[r²SCAN] SrSc4Zn5 in P4/mmm: volume = 20 Å^3/atom
[r²SCAN] orthorhombic In3Zr2Mg3 in Pmmm, #47: electric field gradient Vzz at Zr = -0.47 ×10²¹ V/m², Zr quadrupolar asymmetry parameter ηQ = 0.96, abs(CQ) for Zr = 2.01 MHz, position of the highest-frequency peak in the zirconium NQR spectrum = 0.534 MHz
[r²SCAN] orthorhombic Ni3HfSc2 in Cmmm, #65: elastic constant C11 = 196 GPa, elastic constant C12 = 105 GPa, elastic constant C13 = 95.2 GPa, elastic constant C22 = 157 GPa, elastic constant C23 = 85.6 GPa, elastic constant C33 = 200 GPa
[r2SCAN+rVV10] orthorhombic HfCuSr2Se5 in Cmc2_1, #36: number of electrons in occupied 3d states per Cu atom = 9.6, DOS-weighted average of E − EF over occupied Cu 3d states = -2.42 eV, number of electrons in occupied 5d states per Hf atom = 2.6, number of electrons in occupied 4p states per Se atom = 4.9, DOS-weighted average of E − EF over occupied Se 4p states = -2.43 eV
[r2SCAN+rVV10 shifted to the HSE06 gap] monoclinic Sc2IBr3 in C2/m, #12: refractive index in the long-wavelength limit = 3.05, electronic contribution to the dielectric constant = 9.32, n at 589 nm = 2.27, long-wavelength birefringence = 1.658, 589 nm birefringence = 0.748, energy at which direct absorption first reaches 1 per micrometre = 0.65 eV
[r2SCAN+rVV10] rhombohedral Bi2Sn3Sb6 in R-3m, #166: Drude plasma frequency = 2.85 eV, rms band velocity at the Fermi level = 6.93 ×10⁵ m/s, product of resistivity and mean free path = 46.3 ×10⁻¹⁶ Ω m², ωp,min = 2.52 eV, largest principal value of ωp = 3.00 eV, resistivity–mean free path product along the best axis = 43.4 ×10⁻¹⁶ Ω m²
[r²SCAN] orthorhombic AlNiV in Cmcm, #63: ⟨V_Bader⟩(V) = 11.6 Å^3, ⟨V_Bader⟩(Ni) = 17.8 Å^3, ⟨V_Bader⟩(Al) = 7.9 Å^3
[r2SCAN shifted to the HSE06 gap] trigonal InRuCsH6 in P312, #149: energy at which direct absorption first reaches 1 per micrometre = 3.35 eV, theoretical absorption onset relative to the band gap = 0.02 eV, energy at which direct absorption first reaches 10 per micrometre = 3.75 eV, direct-transition absorption coefficient α(589 nm) = 0.00 per μm, theoretical maximum power conversion efficiency of a 0.5 μm thick solar cell from direct absorption = 1.9 %